Computed values

formula	space group	functional	remark	electron band mass [mₑ]
Ga3Cd3Te2SeI3	P31m, no. 157	rVV10	-	0.09
GaAlIn2Se4	C2, no. 5	DFT-r2SCAN	-	0.30
AgLiS	F-43m, no. 216	rSCAN	-	0.17
Ta4Sr2Pb3Ba3O18	P-6, no. 174	DFT-r2SCAN	-	1.11
SnCdK2Cl6	R-3, no. 148	HISS+SOC	-	0.46
K3SbTe3	R3m, no. 160	DFT-HSE06	-	0.62
SrAuSi2P3	P21/m	HISS	-	0.52
BiIn2NaI6	R3, no. 146	DFT-r2SCAN	doubtful	0.79
GaIn2Sc3N6	P2/m, no. 10	DFT-PBEsol	-	0.23
Cs2PdF3Cl	Amm2	DFT-r2SCAN	doubtful	2.49
GaAlB2Sb3As	Pm, no. 6	DFT-HSE06	doubtful	0.26
VRbN2	Fd-3m, no. 227	DFT-PBEsol	-	0.20
Pb4Sr2Te5S	C2/m, no. 12	r2SCAN+rVV10	-	0.20
InTlRbCsO4	P2/m, no. 10	DFT (LDA)	-	0.27
PbAg2BeS4	I-4, no. 82	DFT-r2SCAN	-	0.12
K2NaP	Fm-3m, no. 225	DFT-PBEsol	doubtful: the gap is so narrow that the bands may be inverted	0.08